Calculations on the recoil ejection of Si from the surface of clean Si(100)-p(2×2) with buckled dimers (kick along the outward normal to the Si atom, which has 4 Si-Si bonds to the surface and lies 1.46 Å below the highest atom, 1.18 nm² cell at 0 K) with DFT-r2SCAN yield a mean length of its Si-Si bonds to the surface (before the kick) of 2.37 Å.
With rev-vdW-DF2, we obtain for the band of the bend of OH bonded to two Al (the 2nd highest in wavenumber of 3 such; 2 modes per cell) at the reacting site before the step O-H* + HfI4 → O-HfI3* + HI on hydroxylated α-Al2O3(0001), with 15.3 bridging OH per nm² (1.4 nm² cell) (remark: such values missed their lab check in r2SCAN+rVV10; less sure, as it couples to atoms that were held) an intensity-weighted average harmonic wavenumber of 790 cm^-1.
Calculations on the point defect H_{Se} in GeAsSe (Pnna) with DFT-HSE06 yield a nearest-neighbour distance dNN of H (neighbour: Ge), charge +1 of 1.53 Å, a displacement of H from the lattice site in charge state +1 of 0.85 Å, a nearest-neighbour distance dNN of H (neighbour: Ge), charge 0 of 1.61 Å, a displacement of H from the lattice site in charge state 0 of 0.85 Å, a nearest-neighbour distance dNN of H (neighbour: Ge), charge -1 of 1.55 Å and a displacement of H from the lattice site in charge state -1 of 0.90 Å.
Calculations on gaseous GaCl2(OH2) (name: aquadichlorogallium) with ωB97M-V without VV10//ωB97X-D3(BJ) (remark: not checked against measurements) yield an electronic contribution to the mean static polarizability of 10.4 Å^3.
With RPBE//r2SCAN+rVV10, we obtain for the etch reaction LaF3(s) + HCOOH(g) → LaF2(HCOO)(g) + HF(g) of bulk LaF3 (P-3c1) (remark: only r2SCAN+rVV10 has a lab check's verdict) an overall energy of reaction per atom etched of 2.35 eV.
With B2GP-PLYP-D3(BJ)//ωB97X-D3(BJ), we obtain for the gas-phase dissociation HfMeF → HfF + CH3 (remark: not checked against measurements; the spin-orbit correction may lower a closed shell slightly too much) a BDE at 0 K of 2.90 eV.
Calculations on oxygen-deficient ferroelectric o-phase ZrO₂ (Pca2_1), uncompensated, O-site vacancy fraction 1.56% (film orientation: (001), biaxial strain: +2%, cell: Zr₃₂O₆₃, single domain, long axis: 1, polarization direction (fluorite reference): 3) with DFT (LDA) (remark: not checked against measurements) yield a stiffness tensor element c44 of 83 GPa, a stiffness tensor element c55 of 83 GPa and a stiffness tensor element c66 of 112 GPa.
With scalar-relativistic r2SCAN, we obtain for an isolated neutral Hg–Bi atom pair (classical trajectories on the repulsive branch of the lowest potential curve found, Hg impinging on stationary Bi, laboratory impact energy) (remark: not checked against measurements) a nuclear stopping power per unit atomic number density at 196 eV of 620 eV Å², a nuclear stopping power per unit atomic number density at 588 eV of 1250 eV Å², a nuclear stopping power per unit atomic number density at 1960 eV of 2460 eV Å² and a nuclear stopping power per unit atomic number density at 5880 eV of 4240 eV Å².
Calculations on a near-interfacial O vacancy with incorporated hydrogen and fluorine in the all-amorphous SiO₂/InGaZnO₄ heterostructure (model no. 2) (0.4 Å deep in a-SiO₂, measured from interface 1) with HISS (remark: one site in one model; includes a wider rearrangement of the stack; its depth differs with its charge; not checked against measurements) yield a binding energy (positive if bound) relative to a free H atom and a free F atom (charge +2 before and after) of 10.22 eV, a binding energy (positive if bound) relative to a free H atom and a free F atom (Fermi level at the VBM of amorphous InGaZnO4) of 10.22 eV, a binding energy (positive if bound) relative to a free H atom and a free F atom (Fermi level at mid-gap of amorphous InGaZnO4) of 10.22 eV and a binding energy (positive if bound) relative to a free H atom and a free F atom (Fermi level at the CBM of amorphous InGaZnO4) of 7.33 eV.
Calculations on an O atom (bonded to 3 Ga; 2.83 Å from the defect) at an O vacancy holding one H (charge -1; as H on metal; the missing O was bonded to 2 In and 1 Ga; nearest metals Ga at 1.7 Å, In at 2.3 Å, In at 2.4 Å, Ga at 3.1 Å and In at 3.2 Å) in indium gallium oxide (amorphous, 1 In per 1 Ga) with DFT-r2SCAN (remark: not checked against measurements; a learned potential made the glass; metals trap two of the electrons, and in HSE06 such forms are almost never as stable as charge +1; without the cell's charged background, about 0.2 eV higher per unit of positive charge; with the core hole its sign may differ) yield an initial-state O 1s binding energy relative to the average for oxygen in the defect-free film of 0.77 eV and an O 1s binding energy shift in the initial-state approximation, relative to the same atom without the defect of -0.08 eV.
Calculations on the gas-phase abstraction TS for SiH(CH₃)₃ + O → Si(CH₃)₃ + OH (on the S = 1 surface) with ωB97X-D3(BJ) yield a d(Si–H) of the breaking bond of 1.58 Å, a Si-H Mayer bond order (breaking bond) of 0.70, a r(O–H) for the bond being formed of 1.47 Å and a BO_Mayer(O–H) of the forming bond of 0.28.
Calculations on the (Sn_{Zn} + Hᵢ) complex in wurtzite zinc oxide (charge +1, Cs symmetry, local vibrational mode: the 3rd highest of 4, a bend or wag of H across its bond to O) with DFT-r2SCAN yield a harmonic vibrational frequency of 841 cm^-1, a harmonic wavenumber with deuterium substituted for the hydrogen atom of the defect of 642 cm^-1 and a harmonic frequency ω with an O atom 0.97 Å away from the defect's H labeled as ¹⁸O instead of ¹⁶O of 838 cm^-1.
With B2GP-PLYP-D3(BJ)//ωB97X-D3(BJ), we obtain for the gas-phase dissociation CF3COMe → CF3 + CH3CO (parent molecule: 1,1,1-trifluoroacetone) (remark: not checked against measurements) a BDE at 0 K of 3.47 eV.
With B3LYP-D4/C-PCM, we obtain for the first transition state in the aqueous cleavage of the Si-H bond of Si(SiH3)(CH3)(OH)-H (a cluster model of silicon with carbon) by HF2⁻ (3 further explicit waters, etchant at 1 mol/L, associative path; at this point: Si-F forms and 2 H transfers) a d(Si–H) for the bond to the leaving group of 1.478 Å, an imaginary frequency magnitude of 65 cm^-1, a bond-forming Si–F distance of 2.371 Å and a ∠(incoming group···central atom–leaving group) of 77 deg.
With r2SCAN ΔSCF on r2SCAN+rVV10 geometries, we obtain for a Cl atom (in Cl5W; bonded to W) of reacted WCl6 (split into Cl5W (on Ir) and Cl (on Ir)) on uncovered (111) face of iridium (adsorption density 0.98 nm⁻²) (remark: its lab check passed, but had no case like this; other products may be lower; a charge-transfer final state, so the main line may lie higher) a Cl 2p3/2 BE (vs. EF, one-point calibration to experiment) of 197.66 eV.
Calculations on an isolated pair of neutral Zr and Bi atoms (lowest electronic state found) with scalar-relativistic r2SCAN yield an E(HOMO) at a distance of 0.35 Å of -3.26 eV, an E(HOMO) at a distance of 0.4 Å of -3.16 eV, an E(HOMO) at a distance of 0.45 Å of -3.34 eV, an E(HOMO) at a distance of 0.5 Å of -3.60 eV, an E(HOMO) at a distance of 0.6 Å of -4.09 eV and an E(HOMO) at a distance of 0.7 Å of -4.20 eV.
Calculations on Al_BV_N centre in freestanding single-layer hexagonal BN with DFT-HSE06 yield a charge state with the lowest formation energy at midgap EF of 0.00 e, a maximum stable defect charge q_max of 1 e and a q_min (stable charge states) of -1 e.
With r2SCAN-D4//ωB97X-D3(BJ), we obtain for the gas-phase dissociative ionization e⁻ + Ti(C5Me5)(OMe)2 → Ti(OMe)2⁺ + C5Me5 + 2 e⁻ (remark: not checked against measurements) a minimum energy thermochemically required for the reaction at 0 K of 10.12 eV.
Calculations on a Si atom (bonded to 4 N at 1.69 to 1.76 Å; 4.6 Å into the amorphous Si3N4 from the interface) in a stack of Si₃N₄/GaN(11̄00) interface with HSE06 ΔSCF (remark: atoms' shifts narrowly missed their lab check; one small model of the interface; the frozen core made Si's shifts 12% too large in test molecules) yield a ΔEB(Si 2p) referenced to the average line position inside the a-Si₃N₄ layer of -0.31 eV.
With DFT-PBEsol, we obtain for the anatase polymorph of TiO₂ with 1 Al and 1 V incorporated substitutionally at Ti sites for every 8 formula units (lowest in energy of the arrangements tried, cell shape and volume relaxed, space group P2, parent anatase cell axes with a ≤ b) (remark: the same calculation in r2SCAN+rVV10 missed its lab check; functionals disagree on whether it's polar; the cell is polar, so this may be a frozen ferroelectric's response) a soft-mode frequency along the a axis of 39 cm^-1, a soft-mode frequency along the b axis of 39 cm^-1, a soft phonon frequency for polarization along c of 217 cm^-1, a soft-mode fraction of the ionic dielectric constant along a of 0.39, a relative contribution of the soft mode to the lattice dielectric constant along b of 0.39 and a relative weight of the soft mode in the phonon part of the permittivity (E ∥ c) of 0.14.
With ωB97M-V//ωB97X-D3(BJ), we obtain for the gas-phase dissociative electron attachment e⁻ + GeMe(vinyl) → Ge(vinyl)⁻ + CH3 (remark: not checked against measurements) a minimum energy thermochemically required for the reaction at 0 K of 1.80 eV.
Calculations on the (Nᵢ + Oᵢ) complex in 4H-silicon carbide (4H polytype, charge 0, spin 1/2, about Cs symmetry, nucleus: C with 1 N at 1.35 Å, 1 O at 1.36 Å and 2 Si at 1.89 Å, 1.35 Å from the atom with the most spin) with r2SCAN on HSE06 geometries (remark: this charge is never the stable one) yield a site spin magnetisation (Voronoi-cell integration) of 0.154 electrons.
Calculations on cerium-doped HfO₂ in the polar Pca2_1 phase, Ce on 6.25% of cation sites (film orientation (111), biaxial strain +2%, one Hf₃₀Ce₂O₆₄ SQS, switching path: uniform, via tetragonal) with HSE06 on r2SCAN+rVV10 geometries yield a calculated bandgap (at the transition state) of 4.04 eV.
With r2SCAN + T-matrix and Boltzmann transport, we obtain for B on Si's site in zinc-blende GeSi (F-43m) (ordered model, charge -1, no free-carrier scattering, 1e20 defects/cm³) (remark: this method missed its lab check on dopants that give free carriers; the real, disordered material conducts heat much less well) a phononic thermal conductivity kph at 200 K of 151 W/(m K), a phononic thermal conductivity kph at 400 K of 77.7 W/(m K) and a phononic thermal conductivity kph at 600 K of 52.4 W/(m K).